Computed values

## galena (PbS) in Fm-3m
r2SCAN+SOC results
remark: The undoped crystal's own electrons and holes change the coefficient by 10 μV/K or more up to 10¹⁸ per cm³ at 300 K, up to 10¹⁹ at 600 K and up to 10¹⁹ at 900 K, and the second set's often at heavier doping and lower temperature too. Those values hang on the gap, and on giving electrons and holes the same relaxation time. r2SCAN usually makes a gap too narrow. HSE06 gives these bands a gap of 0.29 eV
Seebeck coefficient at zero doping and 300 K with 1/τ(E) ∝ DOS(E): 9 uV/K
Seebeck coefficient at zero doping and 600 K with 1/τ(E) ∝ DOS(E): 3 uV/K
Seebeck coefficient at zero doping and 900 K with 1/τ(E) ∝ DOS(E): -4 uV/K